Simulation summary

Crystal; Case; Method; Remark; Result
a-InZnO (In:Zn = 2:1); "O atom (neighbours Zn at 1.98 Å (which has 4 O), In at 2.08 Å (4 O), In at 2.11 Å (6 O), In at 2.57 Å (5 O); 2.68 Å from the defect) at an O vacancy holding two H (charge +1; as two H on metals; the missing O was bonded to 2 In and 2 Zn; nearest metals Zn at 2.1 Å, In at 2.3 Å, In at 2.5 Å, In at 3.0 Å and Zn at 3.3 Å)"; HSE06 on r2SCAN geometries; "a learned potential made the glass; the structure isn't a minimum in HSE06; this form is never the stable one in HSE06"; "isotropic ¹⁷O hyperfine coupling -5.1 MHz; principal ¹⁷O hyperfine value (smallest in size) 9.4 MHz; principal ¹⁷O hyperfine value (middle in size) 9.7 MHz; principal ¹⁷O hyperfine value (largest in size) -34.2 MHz"
amorphous InGaZnO4 (cooled at 270 K/ps); "O atom (bonded to 2 In and 2 Ga; 3.80 Å from the defect) at interstitial H (charge +1; as a hydroxyl; nearest metals Zn at 2.4 Å, Zn at 2.5 Å, Zn at 2.6 Å, Ga at 2.6 Å and In at 2.6 Å)"; LAK on r2SCAN geometries; "such values missed their lab check; a learned potential made the glass"; quadrupole coupling C_Q of ¹⁷O 3.09 MHz
Cu2O(100) with 5.6 bridging OH per nm² (a model of copper's native oxide); "reaction Hf(NMe2)4 → Hf(NMe2)3* + NMe2* (Hf(NMe2)4 = tetrakis(dimethylamido)hafnium) at a full inhibitor layer of ethanol (bound by EtOH + OH* → C2H5O* + H2O; 5.6 per nm²), 1.43 nm² cell, gas at 10 Pa"; transition-state theory on optB88-vdW//r2SCAN+rVV10; "not checked against measurements; a surface atom is drawn up, over an unknown barrier; from a constrained structure, not a true saddle; the final products' energy is unknown; with estimated vibrations"; "log10 of the net rate per site in s⁻¹, ignoring competing reactions (150 °C) -48.8; log10 of the net rate per site in s⁻¹, ignoring competing reactions (250 °C) -40.5; log10 of the net rate per site in s⁻¹, ignoring competing reactions (350 °C) -34.8"
the gas-phase ion-pair formation e⁻ + V(OMe)3 → V(OMe)2⁺ + OCH3⁻ + e⁻; -; B2GP-PLYP-D3(BJ)//ωB97X-D3(BJ); not checked against measurements; thermochemical threshold energy at 0 K 8.91 eV